{"compound": "copper zinc indium sulfide Cu2ZnIn2S5", "space_group": "No. 8", "method": "r2SCAN", "low-frequency dielectric constant": 11}
{"compound": "Na3InO3", "space_group": "P21/c", "method": "r2SCAN", "magnetic moment [μB per atom]": 0.0}
{"compound": "bismuth iron niobium oxide Bi6FeNb3O18", "space_group": "No. 1", "method": "r2SCAN", "density ρ [g/cm³]": 8.13, "energy relative to the most stable decomposition products [meV/atom]": 1, "E_coh [eV atom⁻¹]": 5.15}
{"compound": "magnesium scandium sulfide MgSc2S3", "space_group": "No. 139", "method": "r2SCAN", "width of the transparency window above the lowest plasmon [eV]": 1.04, "width of the spectral range with hyperbolic behavior [eV]": 0.85, "CIE 1976 a,b chroma": 54, "lightness index L*": 68.9, "a*": 4, "CIELAB yellow-blue coordinate b*": 54}
{"compound": "lead gallium oxide PbGa2O4", "space_group": "No. 40", "method": "HSE06 with spin-orbit coupling where it matters, over all directions", "CBM effective mass [m₀]": 1.15}
{"compound": "bismuth iridium sulfide BiIrS", "space_group": "No. 198", "method": "r2SCAN", "volume [Å³ per atom]": 20}
{"compound": "Sc5Sb4Te", "space_group": "No. 12", "method": "r²SCAN+rVV10", "shear modulus G [GPa]": 44, "elastic modulus [GPa]": 110}
{"compound": "rubidium indium telluride RbInTe2", "space_group": "No. 140", "method": "AMSET without the carriers' screening of phonons (r²SCAN's bands fitted to HSE06's, with spin-orbit coupling)", "AMSET-calculated electron mobility μe at 600 K [cm2/V·s]": 33, "maximum n-type power factor at 600 K (AMSET) [μW/(cm K²)]": 8.0, "Seebeck coefficient calculated with AMSET at 600 K and an electron concentration of 10¹⁹ cm⁻³ [uV/K]": -288, "maximum n-type thermoelectric figure of merit at 600 K for an assumed κL": 0.33, "AMSET-calculated n-type mobility at 600 K along the axis with the second-highest mobility [cm2/V·s]": 30, "intrinsic electron–polar-phonon scattering rate at 600 K [per ps]": 152.7}
{"compound": "barium zirconium borate (BaZr(BO3)2)", "space_group": "No. 167", "method": "G0W0@r²SCAN (with r²SCAN's spin-orbit coupling added)", "theoretical lowest direct energy gap at the G0W0 level including spin–orbit interaction [eV]": 7.15, "lowest direct bandgap relative to the fundamental bandgap (one-shot GW with spin-orbit interaction) [eV]": 0.00}
{"compound": "spinel zinc gallium oxide", "space_group": "No. 227", "system": "temperature: 300, grain: 20, mass of: Ga, mass: 27.0", "method": "Boltzmann equation in r²SCAN, with Ga's mass set to 27", "relative coherence contribution to the lattice thermal conductivity at 300 K (BTE, r2SCAN, one element's mass changed) [%]": 4.00, "r2SCAN BTE 4ph share of heat-carrying phonon scattering at T = 300 K with mass substitution on one element [%]": 3.0, "Λ50 at 300 K (phonon BTE, r2SCAN, mass of one element changed) [nm]": 102.8, "BTE-calculated LTC along the a axis at 300 K using r2SCAN with one element assigned a different mass [W/m·K]": 23.99, "b-direction κph at 300 K from the Peierls–Boltzmann equation at the r²SCAN level, with one element assigned a different atomic mass [W/m·K]": 23.99, "lattice thermal conductivity along the c axis at 300 K (BTE, r2SCAN, one element's mass modified) [W/m·K]": 23.99}
{"compound": "hafnium platinum nitride Hf2PtN", "space_group": "No. 63", "method": "r2SCAN", "volume [Å³ per atom]": 15}
{"compound": "AgInGeSe4", "space_group": "I-4", "method": "HSE06+D3", "theoretical min. direct gap [eV]": 1.93, "density ρ [g/cm³]": 5.80, "energy relative to the most stable decomposition products [meV/atom]": -20}